Calculated properties

At the r2SCAN+D3(BJ) level, monoclinic PtS6Sn2 (space group No. 12) shows a lattice parameter a of 13.14 angstrom, a b lattice parameter of 3.624 angstrom, a cell length c of 8.428 angstrom, a mass density of 5.326 g/cm^3, a nearest-neighbor distance averaged over all atoms of 2.463 angstrom and an angle β between the conventional lattice vectors a and c of 103.8 degrees.

According to r2SCAN, the (110) face of tetragonal MnTi2V2 (space group No. 139) (8.5 Å film) has an electron work function of 4.70 eV.

At the MACE-MPA-0 (machine-learned potential) level, rhombohedral LaO3Y (space group No. 148) shows a V/N of 16.4 Å^3/atom.

At the LDA level, monoclinic Cu2HfSe3 (space group No. 11) (remark: doubtful: it includes the strain energy of another functional's geometry) shows a formation energy from the elements of -0.69 eV/atom.

According to r2SCAN, a neutral vacant Au site (site 3 of 6) in triclinic Au10SrZn2 (space group No. 2) (26-atom cell) has a DOS near E_F (about ±0.4 eV) of 0.282 states/eV per atom.

According to PBEsol, a vanadium-for-Zr substitution (site 1 of 2) in tetragonal ordered ZrIn0.5Al0.5 (space group No. 119) (1 in 18) has a substitution energy E_sub of 1.24 eV.

According to HSE06, the (11-20) face of trigonal CuScSe2 (space group No. 156) (11.7 Å film) has a surface energy γ of 0.52 J/m^2.

At the HSE06 level, Cl substituting for S in Ag3VSSe3 (space group R3m) (1 in 4) shows a computed max. energy gap near E_F of 0.793 eV, a computed E_gap (HOMO-LUMO) of 0.657 eV, a net spin magnetic moment per cell of 1 μB and a maximum local spin moment of 1.307 μB.